{"compound": "Ge2TaZr", "space_group": "Pmm2, orthorhombic", "method": "WC", "mean density of states in a window of roughly ±0.2 eV centred on E_F [states/eV per atom]": 0.482}
{"compound": "SiSn", "space_group": "Pmma, orthorhombic", "method": "PBE+SOC", "remark": "doubtful: the k-mesh, or the interpolation on it, may be too coarse", "mean density of states in a window of roughly ±0.2 eV centred on E_F [states/eV per atom]": 0.378, "average Fermi velocity [10⁵ m/s]": 10.05}